Compound & Symmetry & System & Theory & Remark & Result \\
\hline
Cu & - & (110) surface, 8.8 Å film & DFT-PBE & doubtful & density of states within about 0.2 eV of the Fermi level 0.318 states/eV per atom \\
ilmenite-type MgSnO3 & R-3 & (11-20) surface, 10.5 Å film & DFT (LDA) & - & mean distance to the nearest neighbour 1.998 Å; distance between the film's outermost nuclei 9.915 Å; shortest distance between two atoms 1.899 Å \\
rhombohedral BiFeO3 & R3c & neutral Bi-on-Fe antisite, 30-atom cell & DFT (r2SCAN) & - & net spin moment of the cell 5 μB; largest spin moment on one atom 3.766 μB \\
cubic Laves phase SrPd2 & Fd-3m & Ag substituting for Pd, 1 in 16 & DFT (r2SCAN) & - & density of states within about 0.4 eV of the Fermi level 0.384 states/eV per atom \\